Computed values

When the initial uptake of tetrakis(dimethylamido)zirconium after the inhibitor acetylacetone (enol) (100 Pa; a full layer wherever it stays) on clean Cu(111) vs. amorphous SiO$_2$ with 4.1 OH/nm² (precursor partial pressure 10 Pa) is calculated with transition-state theory on rev-vdW-DF2//r²SCAN+rVV10 (no better than guessing on published processes) (remark: this method missed its lab check on sticking probabilities; first steps on ideal surfaces, not a film's selectivity; one patch of a glass that a learned potential made; the slab has a lower form; this approach missed its lab check on selectivity; uptake on Cu(111) may be too high; uptake on SiO2 may be too high), the log10 of the Cu(111)/SiO$_2$ uptake rate ratio at 150 °C is -0.1, the log10 of the Cu(111)/SiO$_2$ uptake rate ratio at 250 °C is -1.1 and the log10 of the Cu(111)/SiO$_2$ uptake rate ratio at 350 °C is -2.2.